Tricarbonyl(trimethylenemethane)ruthenium adsorbed on a full inhibitor layer of butanethiol (bound by BuSH → C4H9S* + H*; 2.5 per nm²) on pristine TiC(100) (surface cell area 1.21 nm²) was studied in optB88-vdW//r²SCAN+rVV10 (remark: not checked against measurements), where its energy change on adsorption of the intact molecule (negative if bound) equals -0.80 eV.

The reaction RuO4 → RuO3* + O* at a full inhibitor layer of octylphosphonic acid (bound by OctPO3H2 → PC8H18O3* + ½ H2; 5.0 per nm²) on pristine TiN(100) (surface cell area 1.78 nm²) was studied in rev-vdW-DF2//r²SCAN+rVV10 (remark: not checked against measurements; its electronic state is in doubt; other bonds change too), where its reaction energy with the products still adsorbed, referenced to the separated reactants equals -2.06 eV.

Within transition-state theory on rev-vdW-DF2//r²SCAN+rVV10, tetrakis(dimethylamido)hafnium adsorbed on a full inhibitor layer of aniline (bound by aniline → C6H6N* + ½ H2; 3.9 per nm²), less one molecule per cell, on Mo(110)-(2×1)-O (0.5 ML, threefold hollow sites) (A = 1.82 nm², P = 10 Pa) (remark: not checked against measurements; with estimated vibrations) is found to have a log₁₀ of the equilibrium fractional surface coverage of the undissociated molecule at 250 °C, reactions excluded of -9.1.

The reaction O-H* + RuO4 → O-RuO3(OH)* on hydroxylated (-111) surface of monoclinic HfO₂ with terminal and bridging OH coverages of 2.3 and 2.3 nm⁻², respectively (A = 1.31 nm², P = 10 Pa) was studied in transition-state theory on optB88-vdW//r²SCAN+rVV10 (remark: r2SCAN+rVV10 missed its lab check on sticking probabilities; a lower path may exist; other bonds change too; the adsorbed and transition states count from slightly different forms of the surface; the product can fall back, so it assumes a further step that takes 1 s; the reference surface relaxed to a lower form; the surface rearranged as it relaxed), where its log10 of the net turnover frequency in s⁻¹ at 150 °C, neglecting competing reactions equals -5.2, its log10 of the net turnover frequency in s⁻¹ at 250 °C, neglecting competing reactions equals -6.6, its log10 of the net turnover frequency in s⁻¹ at 350 °C, neglecting competing reactions equals -7.7 and its log10 of the net turnover frequency in s⁻¹ at 450 °C, neglecting competing reactions equals -8.5.